DFT results

r2SCAN meta-GGA predicts that ScCo3Ga2 (P6/mmm, hexagonal) has a heat of formation of -0.29 eV per atom.

r2SCAN meta-GGA predicts that MnRh4Ga5 (P4/mmm, tetragonal) has a heat of formation of -0.61 eV per atom.

r2SCAN+rVV10 predicts that KLi2CuI4 (I-42m, tetragonal) has a heat of formation of -1.10 eV per atom.

r2SCAN meta-GGA gives TlAl3S5 (C2/m, monoclinic) a heat of formation of -1.14 eV per atom.

Experimentally, CuSO4·H2O (P-1) has a formation enthalpy of -1084 kJ/mol for CuSO4(H2O), or -1.248 eV/atom (298.15 K). r2SCAN+U gives poitevinite (CuSO4·H2O) a heat of formation of -1.28 eV per atom.

r2SCAN meta-GGA gives Co2Zn2Ga (P4/mbm) a heat of formation of 0.00 eV per atom.

r2SCAN meta-GGA predicts that K2In2RuO6 (C2/m, monoclinic) has a heat of formation of -1.63 eV per atom.

r2SCAN+rVV10 gives BaYInBr6 (P-31c, trigonal) a heat of formation of -1.90 eV per atom.

r2SCAN+rVV10 predicts that C18H32O22Y2 (P-1, triclinic) has a heat of formation of -0.94 eV per atom.

r2SCAN meta-GGA gives CuSF (P-1, triclinic) a heat of formation of -0.96 eV per atom.

r2SCAN+U predicts that SrCaMn(PO4)2 (P-1, triclinic) has a heat of formation of -2.96 eV per atom.

r2SCAN+U predicts that Ba3Fe2AlO9 (P-3m1, trigonal) has a heat of formation of -2.37 eV per atom.

r2SCAN+U gives In3WO7 (P1, triclinic) a heat of formation of -1.94 eV per atom.

r2SCAN meta-GGA gives TiVSb (Pmmn, orthorhombic) a heat of formation of -0.42 eV per atom.

r2SCAN meta-GGA predicts that Sr2Pt3AuAl4 (P-4m2, tetragonal) has a heat of formation of -0.96 eV per atom.

r2SCAN meta-GGA predicts that Hf3Au2In3 (P-62m) has a heat of formation of -0.39 eV per atom.